Computed values

Task: estimate the DD-PBE0 on HSE06 geometries result for a substitutional iron impurity at the zirconium site (Fe_{Zr}) in monoclinic zirconium(IV) oxide (P2_1/c) (charge 0, spin 2, about C1 symmetry, nucleus: Zr with 7 O at 2.04 to 2.27 Å, 3.15 Å from the atom with the most spin) (remark: not checked against measurements; the ground state is unsure).
Answer: ⁹¹Zr quadrupole coupling constant CQ -21.8 MHz

Task: estimate the PBEsol on HSE06 geometries result for a fluorine–hydrogen defect pair (F_{O}–H_{i}) in ordered Hf0.5Zr0.5O2 (Pc) (polar orthorhombic phase, Hf and Zr in alternate (001) planes, charge -1, spin 1/2, on the O site with 1 Hf and 2 Zr at a mean 2.11 Å, about C1 symmetry, nucleus: Zr with 1 H at 2.04 Å, 6 O at 2.06 to 2.55 Å and 1 F at 2.50 Å, 3.51 Å from the atom with the most spin) (remark: not checked against measurements; this charge is never the stable one).
Answer: ⁹¹Zr quadrupole coupling constant CQ 31.8 MHz